DFT results

CaSnTe2 (space group P4/mmm)
functional: GGA-PBEsol
G$_H$: 23.84 GPa
E$_{VRH}$: 60.54 GPa
VRH Poisson's ratio: 0.270
longitudinal sound velocity v$_l$ (polycrystalline): 3.719 km/s
speed of sound (shear waves, polycrystal): 2.089 km/s
Debye temperature from elastic constants: 219.2 K

InGa3P2Sb2 (space group Fmm2)
functional: SevenNet-l3i5 (machine-learned potential)
G$_H$: 28.09 GPa
E$_{VRH}$: 71.87 GPa
highest Gamma-point phonon wavenumber of the calculated cell: 305.5 cm⁻¹
enthalpy of mixing ΔH$_{mix}$ from the P$\bar{4}$m2 end members Ga$_2$PSb and In$_2$PSb: -6.252 meV per atom

Ga$_2$TaNbO$_8$ (space group I$\bar{4}$2d)
functional: MACE-MPA-0 (machine-learned potential)
G$_H$: 53.26 GPa
E$_{VRH}$: 144.7 GPa
highest Gamma-point phonon wavenumber of the calculated cell: 884.8 cm⁻¹
enthalpy of mixing ΔH$_{mix}$ from the I$\bar{4}$m2 end members GaNbO$_4$ and GaTaO$_4$: 0.448 meV per atom

Zr$_2$NbMoC$_4$ (space group C2/m)
functional: MACE-MPA-0 (machine-learned potential)
G$_H$: 177.5 GPa
E$_{VRH}$: 447.9 GPa

PdNiGeSi (space group Pmn21)
functional: MACE-MPA-0 (machine-learned potential)
G$_H$: 53.80 GPa
E$_{VRH}$: 142.8 GPa
VRH Poisson's ratio: 0.327
longitudinal sound velocity v$_l$ (polycrystalline): 5.190 km/s
speed of sound (shear waves, polycrystal): 2.631 km/s
Debye temperature from elastic constants: 362.6 K

Cs$_4$Sn$_3$PbBr$_{12}$ (space group Im$\bar{3}$m)
functional: PET-OMat-S+D3(BJ) (machine-learned potential)
G$_H$: 9.01 GPa
E$_{VRH}$: 23.72 GPa
highest Gamma-point phonon wavenumber of the calculated cell: 165.5 cm⁻¹
VRH Poisson's ratio: 0.316
longitudinal sound velocity v$_l$ (polycrystalline): 2.805 km/s
speed of sound (shear waves, polycrystal): 1.455 km/s

Sn$_3$SSe$_5$ (space group P31m)
functional: PET-OMat-S+D3(BJ) (machine-learned potential)
G$_H$: 19.22 GPa
E$_{VRH}$: 49.46 GPa
C11: 110.8 GPa
C12: 37.39 GPa
C13: 19.14 GPa
C33: 35.60 GPa

ordered Na$_{0.5}$Li$_{0.5}$O$_2$ (space group P2/m)
functional: MACE-MPA-0 (machine-learned potential)
G$_H$: 15.68 GPa
E$_{VRH}$: 42.07 GPa

AuCuSn$_2$ (space group P$\bar{3}$m1)
functional: PET-OMAD-S (machine-learned potential)
G$_H$: 28.25 GPa
E$_{VRH}$: 76.31 GPa
C11: 111.0 GPa
C12: 72.60 GPa
C13: 62.52 GPa
C33: 151.8 GPa

K$_5$NaSb$_2$O$_8$ (space group P2)
functional: MACE-MPA-0+D3(BJ) (machine-learned potential)
G$_H$: 26.52 GPa
E$_{VRH}$: 68.88 GPa
highest Gamma-point phonon wavenumber of the calculated cell: 648.0 cm⁻¹
VRH Poisson's ratio: 0.298
longitudinal sound velocity v$_l$ (polycrystalline): 4.922 km/s
speed of sound (shear waves, polycrystal): 2.638 km/s

In2Al5Ga3Sb10 (space group Pm)
functional: PET-OMat-S (machine-learned potential)
G$_H$: 24.89 GPa
E$_{VRH}$: 62.64 GPa
highest Gamma-point phonon wavenumber of the calculated cell: 310.2 cm⁻¹
enthalpy of mixing ΔH$_{mix}$ from the R3m end members InGa$_4$Sb$_5$ and InAl$_4$Sb$_5$: 1.196 meV per atom
VRH Poisson's ratio: 0.258
Vickers hardness (empirical model): 3.759 GPa

InGa3Al2P6 (space group P1)
functional: PET-OMAD-S (machine-learned potential)
G$_H$: 39.74 GPa
E$_{VRH}$: 101.8 GPa
highest Gamma-point phonon wavenumber of the calculated cell: 427.9 cm⁻¹
enthalpy of mixing ΔH$_{mix}$ from the Imm2 end members Ga$_2$AlP$_3$ and In$_2$AlP$_3$: 6.374 meV per atom

BaSr2Sn3O9 (space group P-3m1)
functional: MACE-MPA-0 (machine-learned potential)
G$_H$: 80.00 GPa
E$_{VRH}$: 200.8 GPa
highest Gamma-point phonon wavenumber of the calculated cell: 735.1 cm⁻¹

Cu$_3$Pt (space group Pm$\bar{3}$m)
functional: EAM (force field)
G$_H$: 51.71 GPa
E$_{VRH}$: 140.3 GPa
enthalpy of mixing ΔH$_{mix}$ with respect to pure Fm$\bar{3}$m copper and Fm$\bar{3}$m platinum: -105.9 meV per atom
VRH Poisson's ratio: 0.357
longitudinal sound velocity v$_l$ (polycrystalline): 4.135 km/s
speed of sound (shear waves, polycrystal): 1.952 km/s

InGaSc3AlN6 (space group Cm)
functional: PET-OMat-S (machine-learned potential)
G$_H$: 55.46 GPa
E$_{VRH}$: 147.2 GPa
highest Gamma-point phonon wavenumber of the calculated cell: 674.5 cm⁻¹
VRH Poisson's ratio: 0.327
longitudinal sound velocity v$_l$ (polycrystalline): 7.026 km/s
speed of sound (shear waves, polycrystal): 3.560 km/s

Li$_2$Pd$_4$BiAsO$_8$ (space group P4mm)
functional: SevenNet-0 (machine-learned potential)
G$_H$: 20.22 GPa
E$_{VRH}$: 54.14 GPa
highest Gamma-point phonon wavenumber of the calculated cell: 522.5 cm⁻¹
enthalpy of mixing ΔH$_{mix}$ from the P4/nmm end members LiPd$_2$BiO$_4$ and LiPd$_2$AsO$_4$: -4.732 meV per atom
VRH Poisson's ratio: 0.339
longitudinal sound velocity v$_l$ (polycrystalline): 3.529 km/s